Calculated properties

At the r2SCAN on HSE06 geometries level, Rh on Zr's site in monoclinic ZrO2 in P21/c (charge +2, spin 3/2, about C1 symmetry) (remark: a lower, rearranged state exists) shows a spin population summed over all O atoms of 1.92 electrons, a spin population summed over all Rh atoms of 1.11 electrons and a spin population summed over all Zr atoms of -0.03 electrons.

According to DD-PBE0 on HSE06 geometries, a technetium-on-titanium substitution in rutile (titanium dioxide) (+1 charge state, S = 1, near-C2 symmetry) has a spin population summed over all O atoms of 0.38 electrons, a spin population summed over all Tc atoms of 1.49 electrons and a spin population summed over all Ti atoms of 0.13 electrons.

According to HSE, P on Si's site in ZrSiO4 in I41/amd (charge -2, spin 1/2, about C1 symmetry) (remark: this charge is never the stable one) has a spin population summed over all O atoms of 0.37 electrons, a spin population summed over all P atoms of 0.49 electrons, a spin population summed over all Si atoms of 0.04 electrons and a spin population summed over all Zr atoms of 0.10 electrons.